Formula	Space group	Case	Theory	Remark	Result
vacant O site in amorphous In–Hf oxide (In:Hf = 5:1)	-	averaged over sites, E_F = CBM, ½O₂ reference	HISS	a learned potential made the glass; not checked against measurements; some of its traps are shallow in r2SCAN, and may ionise in a larger cell	energy required to form the defect in charge state 0 3.88 eV
O(2×2)/Ru(0001) surface with hcp-site O at 1/4 ML coverage	-	C atom (bonded to 2 H, C and P) of intact adsorbed BuPO3H2, adsorbate coverage of 0.57 per nm²	PBEsol ΔSCF on r2SCAN+rVV10 geometries	not checked against measurements	core-level C 1s binding-energy shift (relative to C bonded to 2 H, C and P in gaseous BuPO3H2, after adding the adsorbate-free surface's work function) -0.53 eV
Si–H bond scission by HF(aq) in the SiH(SiH₃)₂–H cluster model of Si	-	6 additional explicit H₂O, etchant at 1 mol L⁻¹, associative reaction path	r2SCAN-D4/SMD//B3LYP-D4	this method missed its lab check	activation free energy at 25 °C (largest rise from the reactants or any earlier minimum) 77.0 kJ mol⁻¹; log10 of the reaction rate per bond in 1/s from the Eyring equation at 25 °C with 1 M etchant -0.7
N diffusion along the Σ5 (210)[001] symmetric tilt grain boundary in fcc Ir	-	-	RPBE	the same calculation in r2SCAN missed its lab check	segregation energy from the Ir lattice interior, most stable bulk site as reference (negative = stable segregation) -1.12 eV
monoclinic ZrO2	P21/c	Mg on Zr's site next to a vacancy of O, charge +1, spin 1/2, on the O site with 3 Zr at a mean 2.09 Å, about C1 symmetry, nucleus: Zr with 7 O at 2.03 to 2.27 Å, 2.21 Å from the atom with the most spin	r2SCAN on HSE06 geometries	this charge is never the stable one; the isotropic part is numerically unsure by about 3 MHz; the isotropic part lacks core polarization; in a test radical the isotropic part was over 25% off the all-electron value	isotropic ⁹¹Zr HFCC 8.71 MHz
cubic Ta (tantalum metal)	Im3̄m	free-standing [100] nanowire (d = 2.04 nm), 60 atoms/cell	PBEsol on rescaled r2SCAN geometries	this method missed its lab check on elements' work functions	work function 4.21 eV
vitreous Al₂SiO₅	-	reaction Si-O + HCl → Si-Cl + H-O of one molecule with one Si-O bond, representative scissile bond of 1.63 Å, attacked Si center 4-fold coordinated by O, departing O 2-fold by Si with a bond angle of 137°	rev-vdW-DF2 on r2SCAN+rVV10 geometries	barely checked against measurements; a learned potential made the glass; other bonds change too; probably about 0.2 eV too low, to judge by coupled cluster on molecules; the search is unsure in glasses with a metal	E_act with respect to the molecule's most favorable state next to the bond 1.38 eV
shorted HfO₂-based FeCAP (Pca21 phase, (001) orientation) with MoSi₂(001) electrodes terminated by silicon	-	8 cation planes thick, tetragonal MoSi2 strained to fit the film, abrupt single-domain model, polarization counted from cubic fluorite, polarized from bottom to top, with one O moved from the film's outermost layer into the electrode at the bottom interface, one per 52 Å², neutral cell	r2SCAN+rVV10	not checked against measurements	distance from the vacancy to the nearest Si atom after relaxation 2.26 Å; distance from the vacancy to the nearest O atom after relaxation 2.53 Å; distance from the vacancy to the nearest Mo atom after relaxation 2.27 Å; distance from the vacancy to the nearest Hf atom after relaxation 2.31 Å; relaxed nearest-neighbour distance from the displaced O to Si 1.81 Å; relaxed nearest-neighbour distance from the displaced O to Mo 2.08 Å
freestanding (001)-oriented monoclinic ZrO₂ (P21/c) thin film with a thickness of 6 cation layers	-	2×1 surface cell, unpassivated surfaces, 2 Dy_Zr and 1 V_O per 54 Å² supercell, dopants in the central layers of the slab	PBEsol on r2SCAN+rVV10 geometries	not checked against measurements; includes the doped film's leaving its phase	energy of solution per Dy ion, bixbyite Dy₂O₃ taken up, monoclinic ZrO₂ given off 0.124 eV per Dy; size of the change in the vacuum-level discontinuity caused by doping 0.04 eV
bare hexagonal La₂O₃(0001) surface	-	F atom (bonded to C; one of 5 alike) of intact adsorbed hexafluoroacetylacetone (enol), adsorbate coverage of 0.83 per nm²	HSE06 ΔSCF on r2SCAN+rVV10 geometries	not checked against measurements; a little less sure, as it converged slowly	core-level F 1s binding-energy shift (relative to F bonded to C in gaseous Hhfac, a weighted mean over 6 such atoms) -1.77 eV
bare anatase TiO2(101)	-	reaction AlMe3 → AlMe2* + Me* (dissociative adsorption), 1.16 nm² cell	r2SCAN+rVV10	so low a frequency is only rough	lower bound on the magnitude of the unstable-mode frequency at the transition state 114 cm^-1
hexagonal Ti₅Si₃ (pentatitanium trisilicide)	P6₃/mcm	interstitial Fe (Feᵢ) diffusion	optB86b-vdW on r2SCAN geometries	not checked against measurements	E_m along [001] 0.30 eV; migration energy for three-dimensional diffusion 2.14 eV; dissolution energy of Fe at the rate-limiting saddle point (reference: bulk iron) 1.09 eV
solid NiF₂	P42/mnm	etch reaction NiF2(s) + 2 HCOOH(g) → Ni(HCOO)2(g) + 2 HF(g)	RPBE//r2SCAN+rVV10	only r2SCAN+rVV10 has a lab check's verdict; another spin state is close in energy	energy change of the overall reaction per etched atom 1.25 eV
reaction Cu(Me-amd)* → Cu(CH3NC(CH3)NCH2)* + H* on Al-terminated θ-CuAl2(001) precovered with 21.9 Cu per nm²	-	1.46 nm² cell, Me-amd: N,N'-dimethylacetamidinate	r2SCAN+rVV10//rev-vdW-DF2	the same calculation in rev-vdW-DF2 missed its lab check on clean surfaces' barriers; the layer has a lower arrangement that the search missed; the surface itself rearranges; counts from the reactant's rearranged layer; the top may be too high, as its layer is in a higher form than the reactant's; the layer is metastable	transition-state energy relative to the gas-phase reactant -4.23 eV
low-density amorphous SiO₂ with a single La interstitial	-	charge state 0, averaged over the lowest-energy site in each cell	r2SCAN+rVV10 on r2SCAN geometries	not checked against measurements; the glass is a bond-switching model	insertion energy relative to bulk La 0.23 eV; formation energy with μ_La set to the energy of an isolated La atom -3.98 eV
tetragonal (P42/nmc) Hf₀.₅Zr₀.₅O₂ co-doped with 9.38 at.% La and 9.38 at.% P (cation basis)	-	fully relaxed, single Hf₁₃Zr₁₃La₃P₃O₆₄ SQS	r2SCAN+rVV10	not checked against measurements; the tetragonal cell is distorted, and is tetragonal only on average	Hill-averaged bulk modulus 184 GPa; arithmetic mean of the Voigt and Reuss shear moduli 38 GPa
cubic NbC (niobium monocarbide)	Fm3̄m	interstitial Cl (Clᵢ) diffusion, resting configuration: Cl substitutes for C and expels it, in 1 bar HCl + 1 bar H₂, ideal dilute solution without compound formation	r2SCAN + harmonic transition-state theory	not checked against measurements; the defect's cell may have distorted, which slightly raises its energy; the small cell strains the interstitial, raising its energy; the small cell strains the saddle, raising its energy; a lower path may have been missed; reaching this path from the most stable site may cost more	log10 P (permeability in atoms/m/s, T = 100 °C) -142.4; log10 P (permeability in atoms/m/s, T = 400 °C) -71.3; log10 P (permeability in atoms/m/s, T = 800 °C) -38.3
Ir substituting for one Al atom at a depth of 4.1 Å in Al/Co-terminated CoAl(110)	-	-	rev-vdW-DF2	-	Ir height above the topmost atoms of the clean surface -4.07 Å; Δr(Ir) relative to the lattice site 0.05 Å; distance between Ir and the closest Co atom 2.48 Å; distance between Ir and the closest Al atom 2.78 Å; Bader net atomic charge Q(Ir) -1.21 e; maximum displacement of the host atoms 0.09 Å
Mo2C	Pbcn	S trapped at a vacancy of C	RPBE on rescaled r2SCAN geometries	not checked against measurements; the lowest interstitial has a host atom off its site, which may take a high barrier to reach; in the undisturbed crystal it would dissolve less, bind to vacancies more strongly and perhaps move faster	log₁₀ c_v for 50% S trapping at 100 °C (c_v in vacancies per host atom) -26.7; log₁₀ c_v for 50% S trapping at 400 °C (c_v in vacancies per host atom) -14.7; log₁₀ c_v for 50% S trapping at 800 °C (c_v in vacancies per host atom) -9.1
initially bare Si(111), with adatoms and rest atoms (2×2), after adsorbing 11.7 F per nm²	-	removal of one surface atom as SiF3(g), 1.53 nm² cell	rev-vdW-DF2//r2SCAN+rVV10	not checked against measurements; a rebuilt layer, which a real surface needn't reach; an upper bound	E_rem, lowest value among the sites found, any ligands sourced from the surface 3.07 eV
gaseous SiMe2Et	-	name: ethyldimethylsilicon	binary-encounter-Bethe (BEB) theory on Hartree-Fock orbitals with an ωB97M-V threshold	this method missed its lab check	maximum total electron-impact ionization cross section 15.1 Å²
α-cristobalite SiO2(101) with 4.9 single silanols per nm²	-	band of the bend of CH bonded to two C and Hf (mixed with the C-C stretch of CH bonded to two C and Hf; the 4th highest in wavenumber of 6 such; 4 modes per cell) at the reacting site after the step O-H* + HfCp2Cl2 → O-Hf(C5H5)2Cl* + HCl, 1.6 nm² cell	rev-vdW-DF2	such values missed their lab check in r2SCAN+rVV10; the product may have lower forms	intensity-weighted band center in the harmonic approximation 1010 cm^-1
reaction MoH2(EtCp)2* → MoH(EtCp)2* + H* on Mo(110) precovered with 9.1 H per nm²	-	cell cross-section 1.75 nm^2	harmonic transition-state theory on rev-vdW-DF2	this method missed its lab check on clean surfaces' barriers; an adsorbate's ring lies on the surface, and has nearly left its metal; may be too fast, as any rise to the separated fragments isn't counted	lg(k_fwd/s⁻¹) at 200 °C 10.7; lg(k_fwd/s⁻¹) at 300 °C 11.1; lg(k_fwd/s⁻¹) at 400 °C 11.4
amorphous oxide of In and Zn in the atomic ratio 1:2	-	O atom (bonded to 2 In and 1 Zn at 1.93 to 2.22 Å), defect-free, melt-quenched sample 5	r²SCAN	such values missed their lab check; a learned potential made the glass	C_Q (e²qQ/h) of ¹⁷O 5.54 MHz; asymmetry η_Q of the quadrupole coupling tensor 0.30